Formula, System, Functional, Remark, Result
a Si dangling bond (backed by two Si and one O) with added OH near the interface of HfO2/SiO2 on Si(001), "0.5 Å into the Si from interface 4, the lower (001) face of Si against SiO2", HISS, "one site in one model; the site was built around H, so may be tight; a lower structure may be missing; not checked against measurements", "passivation reaction energy (negative if exothermic) exchanging atoms with O2 molecules and H2 molecules at a Fermi level at mid-gap of Si -5.03 eV; reaction energy ΔE of defect + H2O → passivated defect + 1/2 H2 (Fermi level at Si midgap, negative when exothermic) -2.27 eV"
4H-SiC, "nearest-neighbor N_i–N_C pair, on the quasi-cubic site of C, net spin 1 μB at charge +1 and 0 μB at charge 0, in a metastable form at charge 0", DFT-HSE06, it has rearranged away from the named sites; such values missed their lab check, emission bandwidth at 0 K for electron capture by a center of charge +1 0.34 eV